m-ZrO2, Nb atom occupying a Zr lattice site (NbZr), charge -1, spin 1, about C1 symmetry, nucleus: Zr with 7 O at 2.05 to 2.29 Å, 3.43 Å from the atom with the most spin by DD-PBE0 on HSE06 geometries (remark: hardly checked against measurements for such a metal; the isotropic part is numerically unsure by about 3 MHz; the isotropic part lacks core polarization) -> isotropic ⁹¹Zr hyperfine coupling a -2.28 MHz
cubic ScAl (space group Pm-3m, No. 221), B trapped at a vacancy of Sc, B adjacent to 4 Al and 3 Sc, including the cost of creating the vacancy, alpha-rhombohedral boron as B source, elemental reservoir for the removed Sc by PBEsol on rescaled r²SCAN geometries (remark: not checked against measurements; a site further from the vacancy may bind it more) -> solution energy (without zero-point energy) 2.64 eV
CH3CH(CH)NCHCNC(CH3)CH3* fragmentation step giving CH3C(CH3)NCCHN* + CH3CHCH* on a CoSi2(110) slab with an Co/Si mixed termination by r²SCAN+rVV10//rev-vdW-DF2 (remark: not checked against measurements) -> reaction energy (each species adsorbed separately) -0.42 eV
gaseous FeCl(CO)2, name: dicarbonylchloroiron by binary-encounter-Bethe (BEB) theory on G0W0 levels//ωB97X-D3(BJ) (remark: not checked against measurements; a ground state's spin is unsure) -> total electron-impact ionization cross section at 8 eV 0.00426 Å², total electron-impact ionization cross section at 10 eV 0.183 Å², total electron-impact ionization cross section at 12 eV 0.814 Å², total electron-impact ionization cross section at 15 eV 2.12 Å², total electron-impact ionization cross section at 20 eV 4.40 Å², total electron-impact ionization cross section at 30 eV 8.29 Å²
tetragonal WSi2 (space group I4/mmm, No. 139), Rh diffusing by the vacancy mechanism, replacing silicon, with a silicon-site vacancy as its partner by r2SCAN meta-GGA (remark: not checked against measurements; may not be converged with the cell's size) -> solute-vacancy binding energy (positive if they attract) 0.35 eV
wurtzite BeO, diffusion of Be-site Na via Be vacancies, path: the lowest for long-range travel within one plane, charge -3 by r2SCAN meta-GGA (remark: the pair may not be bound; not checked against measurements) -> lowest principal value of the saddle's elastic dipole less the ground state's orientation average (positive if it expands the crystal) -3.9 eV, middle principal value of the saddle's elastic dipole less the ground state's orientation average (positive if it expands the crystal) 3.3 eV, highest principal value of the saddle's elastic dipole less the ground state's orientation average (positive if it expands the crystal) 9.4 eV
C vacancy with added 3 H near the interface of SiO2 on the polar faces of 4H-SiC, 4H-SiC(0001) Si-face/SiO2, interface no. 1, 3.8 Å on the semiconductor side by HSE06 hybrid DFT (remark: one site in one model; this method missed its lab check) -> isotropic Si-29 hyperfine coupling of the atom with the most spin (charge state 0) -281.8 MHz
SiMe3(NMe2) adsorbed on α-cristobalite SiO2(101) with 4.9 NH2 per nm², coverage 0.61 per nm², intact by r²SCAN+rVV10 (remark: the surface is metastable, as it has a lower form) -> net Bader charge on the adsorbate 0.02 e, vacuum level shift on adsorption 0.02 eV